hybrid DFT (HSE06) predicts that the (10-10) surface of Zr3PtCu2Al3 [P-62m] (22.7 Å film) (remark: doubtful: it includes the strain energy of another functional's geometry) has a surface energy γ of 2.18 J m⁻².